Simulation summary

ordered Hf0.5Zr1.5SnC (space group P3m1); r2SCAN; ε2^inter(3 eV): 15; ε2^inter(5 eV): 11
anti-Th3P4-type La4Sb3; r²SCAN+rVV10; ε2^inter(0.5 eV): 36; ε2^inter(0.75 eV): 21; ε2^inter(1 eV): 20; ε2^inter(1.25 eV): 14; ε2^inter(1.5 eV): 11; ε2^inter(2 eV): 6.3
ordered Sr0.5Ca0.5Ir (space group Amm2); r2SCAN; ε2^inter(3 eV): 13; ε2^inter(5 eV): 6.1
CaNNiP (space group P4/nmm); r2SCAN; ε2^inter(3 eV): 6.7; ε2^inter(5 eV): 5.3
Mo2V5W5 (space group C2/m); r2SCAN; ε2^inter(3 eV): 20; ε2^inter(5 eV): 21
YScAl2 (space group Fm-3m); r2SCAN; ε2^inter(0.5 eV): 7.8; ε2^inter(0.75 eV): 12; ε2^inter(1 eV): 18; ε2^inter(1.25 eV): 26; ε2^inter(1.5 eV): 39; ε2^inter(2 eV): 30
Cu4Ga2ScZr (space group P-6m2); r2SCAN; ε2^inter(3 eV): 16; ε2^inter(5 eV): 10
Au4CaMgY2 (space group R-3m); r2SCAN; ε2^inter(0.5 eV): 104; ε2^inter(0.75 eV): 53; ε2^inter(1 eV): 24; ε2^inter(1.25 eV): 13; ε2^inter(1.5 eV): 8.0; ε2^inter(2 eV): 5.4